First-principles data

crystal, system, functional, remark, result
gaseous BiCl2, name: bismuth dichloride, CCSD(T)//ωB97X-D3(BJ), not checked against measurements, vertical ionization energy 8.33 eV; adiabatic ionization energy 8.31 eV; vertical electron affinity 1.96 eV; adiabatic electron affinity 2.41 eV; anion vertical detachment energy 3.45 eV
gaseous Al(OSiH3), name: (siloxo)aluminium, CCSD(T)//ωB97X-D3(BJ), not checked against measurements, vertical ionization energy 9.12 eV; adiabatic ionization energy 8.92 eV
gaseous Sc(SH), name: (sulfanyl)scandium, CCSD(T)//ωB97X-D3(BJ), not checked against measurements; a ground state's spin is unsure, vertical ionization energy 6.49 eV; adiabatic ionization energy 6.50 eV; vertical electron affinity 1.03 eV; adiabatic electron affinity 1.13 eV
gaseous Al(O)H, name: hydridooxoaluminium, B2GP-PLYP-D3(BJ)//ωB97X-D3(BJ), not checked against measurements, vertical ionization energy 10.05 eV; adiabatic ionization energy 9.82 eV; adiabatic electron affinity 0.94 eV; anion vertical detachment energy 1.56 eV
gaseous TeMe(SiH3), name: methyl(silyl)tellurium, B2GP-PLYP-D3(BJ)//ωB97X-D3(BJ), not checked against measurements, vertical ionization energy 8.14 eV; adiabatic ionization energy 7.95 eV; adiabatic electron affinity (the anion is in loosely held pieces) 0.19 eV; anion vertical detachment energy (the anion is in loosely held pieces) 2.36 eV
gaseous ZnMe(NEt2), name: (diethylamido)(methyl)zinc, r2SCAN-D4//ωB97X-D3(BJ), not checked against measurements, vertical ionization energy 7.18 eV; adiabatic ionization energy 7.00 eV
gaseous Pt(O2CH), name: (formato)platinum, r2SCAN-D4//ωB97X-D3(BJ), not checked against measurements; lacks the spin-orbit correction, vertical ionization energy 9.14 eV
gaseous Nb(NMe2)3, name: tris(dimethylamido)niobium, B2GP-PLYP-D3(BJ)//ωB97X-D3(BJ), not checked against measurements, vertical ionization energy 5.68 eV; adiabatic ionization energy 4.87 eV
gaseous MoCl4(NCMe), name: (acetonitrile)tetrachloromolybdenum, ωB97M-V//ωB97X-D3(BJ), not checked against measurements, vertical ionization energy 8.37 eV; adiabatic ionization energy 8.24 eV; vertical electron affinity 1.74 eV; adiabatic electron affinity 2.57 eV; anion vertical detachment energy 3.26 eV
gaseous AsH2(iPr), name: isopropylarsine, PBE0-D3(BJ)//ωB97X-D3(BJ), -, vertical ionization energy 9.12 eV; adiabatic ionization energy 8.54 eV
gaseous iPr-fmd, "name: the neutral radical of the N,N'-diisopropylformamidinato ligand", r2SCAN-D4//ωB97X-D3(BJ), not checked against measurements, vertical ionization energy 8.74 eV; adiabatic ionization energy (the cation is rearranged) 5.80 eV; vertical electron affinity 1.71 eV; anion vertical detachment energy 1.97 eV
gaseous Hhfac, name: hexafluoroacetylacetone (enol), B2GP-PLYP-D3(BJ)//ωB97X-D3(BJ), -, vertical ionization energy 10.75 eV; adiabatic ionization energy 10.31 eV; adiabatic electron affinity 1.60 eV